According to r²SCAN + spin-orbit coupling, FrRa2Zn2F9 in R3m, no. 160 has a spin splitting ΔEVB of 5 meV and a conduction-band spin splitting of 0.00 meV.

According to r²SCAN + spin-orbit coupling, PtGeSe3 in C2/m, no. 12 has a spin splitting ΔEVB of 0.00 meV, a coefficient α of the SOC-induced valence-band spin splitting of 0.00 eV Å, a conduction-band spin splitting of 0.00 meV and a SOC-induced spin-splitting parameter α (conduction band) of 0.00 eV Å.

According to r²SCAN + spin-orbit coupling, CuAuSe2S2 in P2_1/m, no. 11 has a spin splitting ΔEVB of 0.00 meV, a coefficient α of the SOC-induced valence-band spin splitting of 0.00 eV Å, a conduction-band spin splitting of 0.00 meV and a SOC-induced spin-splitting parameter α (conduction band) of 0.00 eV Å.

According to r²SCAN + spin-orbit coupling, Pb2ScInBr8 in P2/m has a spin splitting ΔEVB of 0.00 meV, a coefficient α of the SOC-induced valence-band spin splitting of 0.00 eV Å, a conduction-band spin splitting of 0.00 meV and a SOC-induced spin-splitting parameter α (conduction band) of 0.00 eV Å.

According to r²SCAN + spin-orbit coupling, SrLaAgTe3 in C2/m, no. 12 has a spin splitting ΔEVB of 0.00 meV, a coefficient α of the SOC-induced valence-band spin splitting of 0.00 eV Å, a conduction-band spin splitting of 0.00 meV and a SOC-induced spin-splitting parameter α (conduction band) of 0.00 eV Å.

At the r²SCAN + spin-orbit coupling level, RbK4Br5 in I4/mmm, no. 139 shows a spin splitting ΔEVB of 0.00 meV, a coefficient α of the SOC-induced valence-band spin splitting of 0.00 eV Å, a conduction-band spin splitting of 0.00 meV and a SOC-induced spin-splitting parameter α (conduction band) of 0.00 eV Å.

At the r²SCAN + spin-orbit coupling level, Zr3N4 in Pnma, no. 62 shows a spin splitting ΔEVB of 0.00 meV, a coefficient α of the SOC-induced valence-band spin splitting of 0.00 eV Å, a conduction-band spin splitting of 0.00 meV and a SOC-induced spin-splitting parameter α (conduction band) of 0.00 eV Å.

At the r²SCAN + spin-orbit coupling level, C7H6ClNO in P2_1/c, no. 14 shows a spin splitting ΔEVB of 0.00 meV, a coefficient α of the SOC-induced valence-band spin splitting of 0.00 eV Å, a conduction-band spin splitting of 0.00 meV and a SOC-induced spin-splitting parameter α (conduction band) of 0.00 eV Å.

According to r²SCAN + spin-orbit coupling, K3GaS3 in C2/m, no. 12 has a spin splitting ΔEVB of 0.00 meV, a coefficient α of the SOC-induced valence-band spin splitting of 0.00 eV Å, a conduction-band spin splitting of 0.00 meV and a SOC-induced spin-splitting parameter α (conduction band) of 0.00 eV Å.

According to r²SCAN + spin-orbit coupling, Zn4OF6 in P42/nmc has a spin splitting ΔEVB of 0.00 meV, a coefficient α of the SOC-induced valence-band spin splitting of 0.00 eV Å, a conduction-band spin splitting of 0.00 meV and a SOC-induced spin-splitting parameter α (conduction band) of 0.00 eV Å.

According to r²SCAN + spin-orbit coupling, Ba3Sr3As4P2 in P-62m, no. 189 has a spin splitting ΔEVB of 0.00 meV, a coefficient α of the SOC-induced valence-band spin splitting of 0.06 eV Å and a conduction-band spin splitting of 0.00 meV.

At the r²SCAN + spin-orbit coupling level, LiTiNiAl in F-43m, no. 216 shows a spin splitting ΔEVB of 13 meV and a conduction-band spin splitting of 0.00 meV.

At the r²SCAN + spin-orbit coupling level, KPbScCl6 in P-31c, no. 163 shows a spin splitting ΔEVB of 0.00 meV, a coefficient α of the SOC-induced valence-band spin splitting of 0.00 eV Å, a conduction-band spin splitting of 0.00 meV and a SOC-induced spin-splitting parameter α (conduction band) of 0.00 eV Å.

According to r²SCAN + spin-orbit coupling, OsO4 in I-42m, no. 121 has a spin splitting ΔEVB of 6 meV, a coefficient α of the SOC-induced valence-band spin splitting of 0.07 eV Å and a conduction-band spin splitting of 0.00 meV.

At the r²SCAN + spin-orbit coupling level, SrHAsO4·H2O in Pbca, no. 61 shows a spin splitting ΔEVB of 0.00 meV, a coefficient α of the SOC-induced valence-band spin splitting of 0.00 eV Å, a conduction-band spin splitting of 0.00 meV and a SOC-induced spin-splitting parameter α (conduction band) of 0.00 eV Å.

At the r²SCAN + spin-orbit coupling level, Sr7TiN6 in Pbcn, no. 60 shows a spin splitting ΔEVB of 0.00 meV, a coefficient α of the SOC-induced valence-band spin splitting of 0.00 eV Å, a conduction-band spin splitting of 0.00 meV and a SOC-induced spin-splitting parameter α (conduction band) of 0.00 eV Å.

According to r²SCAN + spin-orbit coupling, Pb3(SeO3)2I2 in C2/c has a spin splitting ΔEVB of 0.00 meV, a coefficient α of the SOC-induced valence-band spin splitting of 0.00 eV Å, a conduction-band spin splitting of 0.00 meV and a SOC-induced spin-splitting parameter α (conduction band) of 0.00 eV Å.

At the r²SCAN + spin-orbit coupling level, K2NiH6 in Fm-3m, no. 225 shows a spin splitting ΔEVB of 0.00 meV, a coefficient α of the SOC-induced valence-band spin splitting of 0.00 eV Å, a conduction-band spin splitting of 0.00 meV and a SOC-induced spin-splitting parameter α (conduction band) of 0.00 eV Å.

At the r²SCAN + spin-orbit coupling level, K2BeSnF6 in P1, no. 1 shows a spin splitting ΔEVB of 0.00 meV, a coefficient α of the SOC-induced valence-band spin splitting of 0.06 eV Å, a conduction-band spin splitting of 14 meV and a SOC-induced spin-splitting parameter α (conduction band) of 0.23 eV Å.

According to r²SCAN + spin-orbit coupling, RbTlW2O8 in P-3m1, no. 164 has a spin splitting ΔEVB of 0.00 meV, a coefficient α of the SOC-induced valence-band spin splitting of 0.00 eV Å, a conduction-band spin splitting of 0.00 meV and a SOC-induced spin-splitting parameter α (conduction band) of 0.00 eV Å.

According to r²SCAN + spin-orbit coupling, Na3Li2SbO5 in C2/m, no. 12 has a spin splitting ΔEVB of 0.00 meV, a coefficient α of the SOC-induced valence-band spin splitting of 0.00 eV Å, a conduction-band spin splitting of 0.00 meV and a SOC-induced spin-splitting parameter α (conduction band) of 0.00 eV Å.

At the r²SCAN + spin-orbit coupling level, NaCaVO4 in Cmcm, no. 63 shows a spin splitting ΔEVB of 0.00 meV, a coefficient α of the SOC-induced valence-band spin splitting of 0.00 eV Å, a conduction-band spin splitting of 0.00 meV and a SOC-induced spin-splitting parameter α (conduction band) of 0.00 eV Å.

At the r²SCAN + spin-orbit coupling level, GaPSe4 in I-4 shows a spin splitting ΔEVB of 8 meV, a coefficient α of the SOC-induced valence-band spin splitting of 0.18 eV Å and a conduction-band spin splitting of 0.00 meV.

At the r²SCAN + spin-orbit coupling level, K3PS3 in P2_13, no. 198 shows a spin splitting ΔEVB of 5 meV and a conduction-band spin splitting of 1 meV.

At the r²SCAN + spin-orbit coupling level, cotunnite-type BaBrCl shows a spin splitting ΔEVB of 0.00 meV, a coefficient α of the SOC-induced valence-band spin splitting of 0.00 eV Å, a conduction-band spin splitting of 0.00 meV and a SOC-induced spin-splitting parameter α (conduction band) of 0.00 eV Å.

At the r²SCAN + spin-orbit coupling level, C11H11ClN2O in P2_1, no. 4 shows a spin splitting ΔEVB of 1 meV and a conduction-band spin splitting of 0.00 meV.

At the r²SCAN + spin-orbit coupling level, RbGaSn2F8 in P-1, no. 2 shows a spin splitting ΔEVB of 0.00 meV, a coefficient α of the SOC-induced valence-band spin splitting of 0.00 eV Å, a conduction-band spin splitting of 0.00 meV and a SOC-induced spin-splitting parameter α (conduction band) of 0.00 eV Å.

According to r²SCAN + spin-orbit coupling, RbNaTlBi in R3m has a spin splitting ΔEVB of 460 meV and a conduction-band spin splitting of 170 meV.

According to r²SCAN + spin-orbit coupling, K2BaZn2Se4 in C2/m, no. 12 has a spin splitting ΔEVB of 0.00 meV, a coefficient α of the SOC-induced valence-band spin splitting of 0.00 eV Å, a conduction-band spin splitting of 0.00 meV and a SOC-induced spin-splitting parameter α (conduction band) of 0.00 eV Å.

At the r²SCAN + spin-orbit coupling level, MgMo2O7 in P2_1/c, no. 14 shows a spin splitting ΔEVB of 0.00 meV, a coefficient α of the SOC-induced valence-band spin splitting of 0.00 eV Å, a conduction-band spin splitting of 0.00 meV and a SOC-induced spin-splitting parameter α (conduction band) of 0.00 eV Å.

At the r²SCAN + spin-orbit coupling level, C6H4AgN3O3 in P2_1/c, no. 14 shows a spin splitting ΔEVB of 0.00 meV, a coefficient α of the SOC-induced valence-band spin splitting of 0.00 eV Å, a conduction-band spin splitting of 0.00 meV and a SOC-induced spin-splitting parameter α (conduction band) of 0.00 eV Å.

At the r²SCAN + spin-orbit coupling level, Sr3MoO6 in P1, no. 1 shows a spin splitting ΔEVB of 0.00 meV and a conduction-band spin splitting of 0.00 meV.